Simulation summary

formula, system, functional, remark, leading-edge position of the O K-edge XAS at σ_abs = 0.25 Mb [eV], absorption-weighted mean photon energy ⟨E⟩ at the O K edge from 528 to 548 eV [eV], O K-edge XAS peak position (1st of 3 peaks) [eV], O K-edge absorption peak energy (2nd of 3 peaks) [eV], hν at O K-edge XAS peak 3 of 3 [eV]
amorphous InGaZnO4, "O atom (neighbours Ga at 1.83 Å (which has 4 O), Zn at 1.98 Å (5 O), In at 2.04 Å (5 O)), defect-free, quenched sample 3, 1 eV broadening, energy scale calibrated to ZnO's measured peak", r2SCAN with half a core hole, such values missed their lab check; a learned potential made the glass, 531.51, 538.75, 535.3, 538.9, 543.7